RbGe3NbO9 (P-6c2) was studied in r2SCAN, where its electronic permittivity equals 3.14, its ionic permittivity equals 6.70, its refractive index equals 1.77, its birefringence equals 0.101, its reflectance below the gap equals 0.078 and its electronic polarisability equals 22.0 Å³ per formula unit. monoclinic Na$_2$CS$_3$ (C2/c) was studied in r2SCAN, where its electronic permittivity equals 3.64, its ionic permittivity equals 4.24, its refractive index equals 1.91, its birefringence equals 0.338, its reflectance below the gap equals 0.097 and its electronic polarisability equals 14.4 Å³ per formula unit. Within r2SCAN and r2SCAN+rVV10, monoclinic BeCN$_2$ (Cm) is found to have an electronic permittivity of 4.09, an ionic permittivity of 2.21, a refractive index of 2.02, a birefringence of 0.610, a reflectance below the gap of 0.114 and an electronic polarisability of 4.30 Å³ per formula unit. Within r2SCAN, monoclinic Ga$_2$Sr$_3$S$_6$ (C2/c) is found to have an electronic permittivity of 4.68, an ionic permittivity of 7.34, a refractive index of 2.16, a birefringence of 0.071, a reflectance below the gap of 0.135 and an electronic polarisability of 35.8 Å³ per formula unit. Within r2SCAN+U and HSE06, LiMnFeF6 (P321) is found to have an electronic permittivity of 2.45, an ionic permittivity of 5.58, a refractive index of 1.57, a birefringence of 0.011, a reflectance below the gap of 0.049 and an electronic polarisability of 8.05 Å³ per formula unit. triclinic CoMgGe$_2$O$_6$ (P$\bar{1}$) was studied in HSE06, where its electronic permittivity equals 3.38, its refractive index equals 1.84, its birefringence equals 0.040, its reflectance below the gap equals 0.087 and its electronic polarisability equals 11.6 Å³ per formula unit. Within r2SCAN and r2SCAN+rVV10, triclinic C$_8$H$_{11}$NO$_7$ (P$\bar{1}$) is found to have an electronic permittivity of 2.82, an ionic permittivity of 2.99, a refractive index of 1.68, a birefringence of 0.365, a reflectance below the gap of 0.064 and an electronic polarisability of 19.9 Å³ per formula unit. triclinic Ga$_2$MgTe$_3$Se (P1) was studied in HSE06, where its electronic permittivity equals 7.05, its refractive index equals 2.66, its birefringence equals 0.094, its reflectance below the gap equals 0.205 and its electronic polarisability equals 33.7 Å³ per formula unit. monoclinic Au$_2$SrGeSe$_2$S$_2$ (C2) was studied in HSE06, where its electronic permittivity equals 6.31, its refractive index equals 2.51, its birefringence equals 0.321, its reflectance below the gap equals 0.185 and its electronic polarisability equals 30.7 Å³ per formula unit. Within r2SCAN, Cu2InAlSeS3 (P1) is found to have an electronic permittivity of 7.28, an ionic permittivity of 2.47, a refractive index of 2.70, a birefringence of 0.041, a reflectance below the gap of 0.211 and an electronic polarisability of 26.5 Å³ per formula unit. Within HSE06, cubic Y$_3$Sb$_5$O$_{12}$ (I$\bar{4}$3m) is found to have an electronic permittivity of 4.42, a refractive index of 2.10, a birefringence of 0.000, a reflectance below the gap of 0.126 and an electronic polarisability of 39.9 Å³ per formula unit. Within r2SCAN, monoclinic Mo$_4$Y$_2$O$_{15}$ (P2$_1$/c) is found to have an electronic permittivity of 3.41, an ionic permittivity of 5.29, a refractive index of 1.85, a birefringence of 0.052, a reflectance below the gap of 0.088 and an electronic polarisability of 35.6 Å³ per formula unit.